[HSE06] In2AlGa2P4As (space group Cm), +2.4% uniaxial strain along [100], other dimensions held: average distance from each atom to its closest neighbor = 2.433 Å, shortest In–neighbor distance in the first coordination shell = 2.539 Å, longest center-to-vertex distance in the In coordination polyhedron = 2.645 Å
[r2SCAN] Pd2AuSn (space group Pmmm), lattice fixed to that of Pd2CuSn: average distance from each atom to its closest neighbor = 2.758 Å, average distance from the Au site to its 12 nearest neighbors = 2.808 Å
[r2SCAN] RhNiAgTi3 (space group Amm2), on the lattice of RhNiAgAl3: average distance from each atom to its closest neighbor = 2.524 Å, mean radius of the first coordination shell around the titanium site = 2.758 Å
[HSE06] Mg3SnSi2O8 (space group C2/m), +2% biaxial strain in the (100) plane, other dimensions held: average distance from each atom to its closest neighbor = 1.791 Å, shortest O–neighbor distance in the first coordination shell = 1.634 Å, longest center-to-vertex distance in the O coordination polyhedron = 1.668 Å
[PBEsol] cubic iron(III) fluoride (space group Pm-3m), 90° spin-spiral state: average distance from each atom to its closest neighbor = 1.925 Å
[PBEsol] RbTlZn2As2 (space group P-3m1), lattice fixed to that of RbTlZn2Sb2: average distance from each atom to its closest neighbor = 2.949 Å, average distance from the As site to its 3 nearest neighbors = 2.608 Å
[PBEsol] RuGe (space group C2/m), lattice fixed to that of CoGe: average distance from each atom to its closest neighbor = 2.380 Å, average distance from the Ru site to its 10 nearest neighbors = 2.485 Å
[HSE06] double perovskite LiLa2NbO6, under biaxial strain of +2.4% in the (001) plane, other dimensions fixed: average distance from each atom to its closest neighbor = 2.091 Å, shortest La–neighbor distance in the first coordination shell = 2.409 Å, longest center-to-vertex distance in the La coordination polyhedron = 2.829 Å
[HSE06] SrCu2O2 (space group I4_1/amd), uniaxial [110] strain of +2.25%, laterally clamped: average distance from each atom to its closest neighbor = 1.973 Å, shortest O–neighbor distance in the first coordination shell = 1.849 Å, longest center-to-vertex distance in the O coordination polyhedron = 1.849 Å
[r2SCAN] Ga8Pb (space group I4/mmm), lattice fixed to that of Al8Pb: average distance from each atom to its closest neighbor = 2.774 Å, average distance from the Ga site to its 12 nearest neighbors = 2.925 Å
[HSE06] CaPb4Se5 (space group I4/m), lattice fixed to that of CaPb4S5: average distance from each atom to its closest neighbor = 2.920 Å, average distance from the Se site to its 6 nearest neighbors = 2.963 Å
[r2SCAN] Ni3Sn (space group P6_3/mmc), uniaxial [11-20] strain of +3%, laterally clamped: average distance from each atom to its closest neighbor = 2.555 Å, shortest Ni–neighbor distance in the first coordination shell = 2.526 Å, longest center-to-vertex distance in the Ni coordination polyhedron = 2.840 Å
[HSE06] Cu3AgGa2Al2Te8 (space group C2), under biaxial strain of +1.6% in the (001) plane, other dimensions fixed: average distance from each atom to its closest neighbor = 2.651 Å, shortest Te–neighbor distance in the first coordination shell = 2.619 Å, longest center-to-vertex distance in the Te coordination polyhedron = 2.778 Å
[r2SCAN] NbWAl2Rh2 (space group Imm2), on the lattice of NbWRu2Rh2: average distance from each atom to its closest neighbor = 2.643 Å, average distance from the Al site to its 6 nearest neighbors = 2.513 Å
[r2SCAN] Cd4SnSe2Te3 (space group Imm2), lattice fixed to that of Pb4SnSe2Te3: average distance from each atom to its closest neighbor = 2.835 Å, average distance from the Cd site to its 6 nearest neighbors = 3.221 Å
[HSE06] Te (space group P3121), +3.6% shear strain between [11-20] and [1-100] (remark: doubtful: the cell may not be fully relaxed): average distance from each atom to its closest neighbor = 2.792 Å, shortest Te–neighbor distance in the first coordination shell = 2.790 Å, longest center-to-vertex distance in the Te coordination polyhedron = 2.801 Å
[HSE06+D3] In2S2Se (space group R-3m), lattice fixed to that of Sb2S2Se: average distance from each atom to its closest neighbor = 2.615 Å, average distance from the In site to its 6 nearest neighbors = 2.736 Å
[PBEsol] LaMnSiN (space group P4/nmm), -3.6% uniaxial strain along [001], other dimensions held: average distance from each atom to its closest neighbor = 2.047 Å, shortest Si–neighbor distance in the first coordination shell = 1.757 Å, longest center-to-vertex distance in the Si coordination polyhedron = 1.757 Å
[r2SCAN] hexagonal close-packed aluminum, uniaxial [0001] strain of +1.6%, laterally clamped (remark: doubtful: the k-mesh, or the interpolation on it, may be too coarse): average distance from each atom to its closest neighbor = 2.821 Å, shortest Al–neighbor distance in the first coordination shell = 2.821 Å, longest center-to-vertex distance in the Al coordination polyhedron = 2.861 Å
[r2SCAN] ZrSn2 (space group I4_1/amd), lattice fixed to that of ZrIn2: average distance from each atom to its closest neighbor = 2.975 Å, average distance from the Sn site to its 12 nearest neighbors = 3.155 Å
[r2SCAN+rVV10] WTaTe4 (space group Cmm2), lattice fixed to that of WTiTe4: average distance from each atom to its closest neighbor = 2.743 Å, average distance from the Ta site to its 6 nearest neighbors = 2.787 Å
[PBEsol] Co2Pt (space group Cmcm), 90° spin-spiral state: average distance from each atom to its closest neighbor = 2.519 Å
[HSE06] PbGeSi4N8 (space group I-4), shear strain of +4.5% between the [100] and [001] directions: average distance from each atom to its closest neighbor = 1.761 Å, shortest Ge–neighbor distance in the first coordination shell = 1.874 Å, longest center-to-vertex distance in the Ge coordination polyhedron = 1.919 Å
[r2SCAN] Hg6TeS3Se2, two-dimensional structure, +1.6% in-plane biaxial strain: average distance from each atom to its closest neighbor = 2.556 Å, geometric thickness (center to center of the outermost atoms) = 7.234 Å, shortest Te–neighbor distance in the first coordination shell = 2.741 Å, longest center-to-vertex distance in the Te coordination polyhedron = 2.772 Å